DFT results

Compound  Space group  Case  Theory  Lowest optical phonon at the zone centre (negative if imaginary) [cm⁻¹]
Cd1 O1  P4/nmm, tetragonal  -  PBE+D3(BJ)  -226.9
Na1 Zn2  P6/mmm, hexagonal  -  r²SCAN  86.27
C1 N2 Nb3 Ru1  I4mm, tetragonal  -  SevenNet-0 (machine-learned potential)  -60.16
Ag3 In3 Sn2  Pm, monoclinic  -  MACE-MPA-0 (machine-learned potential)  34.49
theta-TaN  P-6m2, hexagonal  -  PBEsol  532.0
FeB-type TiSi  Pnma  +1% uniaxial strain along [001]  PBE  163.4
Ge1 Si1  Imm2, orthorhombic  -  PET-OMAD-S (machine-learned potential)  93.93
RuPt  P4/mmm  -1.6% biaxial strain in the (001) plane  WC  162.2
Pt1 Se2  -  2D sheet, -0.5% uniaxial strain in its plane, at right angles to a shortest lattice vector  PBEsol  177.7
Cd1 Hg1 Se2  P3m1, trigonal  at 1 GPa  PBE  25.23
Li2 Mn1 O2  P-3m1, trigonal  +1.5% uniaxial strain along [0001], other dimensions held  SevenNet-l3i5 (machine-learned potential)  187.9
C1 N3 Ta2 V2  P-6m2, hexagonal  -  PET-OMAD-S (machine-learned potential)  110.8